## GaGeSe (R-3m)
derived from HSE06 and from an estimate of the branch point (r2SCAN+rVV10) results
shifted branch-point energy relative to the conduction band minimum: -0.971 eV